DFT results

HSE gives Ge<sub>2</sub>ON<sub>2</sub> (Cmc2<sub>1</sub>, no. 36) a theoretical smallest direct gap of 4.53 eV, a density ρ of 4.52 g/cm3 and a formation energy with respect to competing phases of -17 meV atom⁻¹.

the bands' velocities (r2SCAN, with PBEsol's spin-orbit correction) gives InRh<sub>2</sub>Lu (Fm-3m, no. 225) (spin-orbit: if heavy) a Drude plasma frequency calculated with r2SCAN of 3.09 eV.

Meep, on r2SCAN with the gap of HSE06 gives Ag<sub>2</sub>SrSiSe<sub>4</sub> (I-42m, no. 121) a WGP ER (λ = 248 nm) of 41.4 dB and a WGP transmission T (λ = 248 nm) of 42 %.

GGA-PBEsol gives Li2CaO (P4/nmm) a phonon contribution to the resistivity at T = 300 K along the best-conducting axis of 18.31 micro-ohm cm, a ρ<sub>max</sub>/ρ<sub>min</sub> over crystal directions of 516.12, a phonon contribution to the electrical resistivity at 77 K (Ziman formula) of 3.81 micro-ohm cm, a relative temperature coefficient of the electron-phonon resistivity, d(ln ρ)/dT, at 300 K of 0.377 % per K, a Drude transport lifetime τ<sub>tr</sub> at T = 300 K of 13.0 fs and a Drude plasma frequency ω<sub>p</sub> from PBEsol of 3.70 eV.

r²SCAN predicts that Al<sub>3</sub>Zn<sub>2</sub>MgSb<sub>3</sub>Te<sub>3</sub> (Pmn2<sub>1</sub>, no. 31) has a formation energy of -0.47 eV per atom.

r²SCAN gives the (01-12) surface of NaTaO3 (R-3c) a specific surface energy of 1.27 J m-2.

r²SCAN predicts that Sn<sub>2</sub>Al<sub>3</sub>LaO<sub>8</sub> (Pn-3m, no. 224) has a density ρ of 4.41 g/cm3, a formation energy with respect to competing phases of 93 meV atom⁻¹ and a cohesive energy of the solid of 5.92 eV per atom.

r²SCAN predicts that Sc5Zr2AlC6O2 (I4/mmm) has a density ρ of 4.61 g/cm3, a formation energy with respect to competing phases of 178 meV atom⁻¹, a cohesive energy of the solid of 6.68 eV per atom and an electronic density of states at the Fermi level N(E<sub>F</sub>) of 0.33 per eV per atom.

r2SCAN+U+rVV10 gives KNaTiCl6 (P21) a net magnetic moment μ of 0.00 Bohr magnetons per atom.

r²SCAN gives U<sub>2</sub>PbO<sub>2</sub> (I4/mmm, no. 139) an elastic shear modulus of 42 GPa and a Young modulus of 107 GPa.

r2SCAN+U predicts that PdFeNaO<sub>4</sub> (P2/m, no. 10) has a density ρ of 4.80 g/cm3 and a formation energy with respect to competing phases of 14 meV atom⁻¹.

r2SCAN+rVV10 predicts that TiMg<sub>2</sub>Ba<sub>2</sub>P<sub>4</sub> (P4<sub>2</sub>/mcm, no. 132) has a K<sub>0</sub> of 45 GPa.

Boltzmann equation in r2SCAN predicts that Sn<sub>7</sub>CeO<sub>16</sub> (P2<sub>1</sub>/c, no. 14) (temperature: 300) has a direction-averaged lattice contribution to the thermal conductivity at 300 K from Boltzmann transport theory at the r2SCAN level of 6.26 W/(m·K), a lattice thermal conductivity along the least conductive direction at 300 K (r2SCAN) of 5.60 W/(m·K), a lattice thermal conductivity anisotropy ratio κ<sub>max</sub>/κ<sub>min</sub> at 300 K (BTE, r2SCAN) of 1.24, a r2SCAN Boltzmann-equation mean phonon linewidth relative to frequency at 300 K of 1.55 % and an off-diagonal share of the lattice thermal conductivity at 300 K from r2SCAN Boltzmann transport of 19.58 %.

r²SCAN predicts that LaScGaN3 (Cc, no. 9) has a net magnetic moment μ of 0.00 Bohr magnetons per atom.

r²SCAN predicts that AuAlTe2 (I-42d) has a theoretical bandgap of 0.75 eV.

r²SCAN gives Y2ZrN3 (P-3m1) a reflectivity difference ΔR between polarisations at λ = 555 nm of 2 points.

perturbation theory (r2SCAN) predicts that sulvanite-type VCu<sub>3</sub>Te<sub>4</sub> (P-43m, no. 215) (temperature: 600, bands: hse06, carriers: electrons, doping: 19) has an electronic relative permittivity ε<sub>el</sub> provided to AMSET of 10.1.

r²SCAN gives Zr<sub>4</sub>MgLiN<sub>6</sub> (Pmmm, no. 47) a theoretical bandgap of 0.00 eV.

r²SCAN predicts that Ag<sub>8</sub>Ba (P4/mbm, no. 127) has a V/N of 22.4 Å³ per atom.

r2SCAN+rVV10 gives CuAu-type InMg a net magnetic moment μ of 0.00 Bohr magnetons per atom.

HSE gives Hf<sub>2</sub>CN<sub>4</sub> (P-3m1, no. 164) a theoretical smallest direct gap of 3.87 eV.

r²SCAN gives TiTaO4 (Cmm2) a density ρ of 7.22 g/cm3, a formation energy with respect to competing phases of 19 meV atom⁻¹, a cohesive energy of the solid of 7.13 eV per atom and an electronic density of states at the Fermi level N(E<sub>F</sub>) of 0.15 per eV per atom.

r²SCAN predicts that LiAgCdSnSe4 (Pc) has a formation energy of -0.68 eV per atom.

r²SCAN gives K2F (P-3m1) a formation energy of -1.85 eV per atom.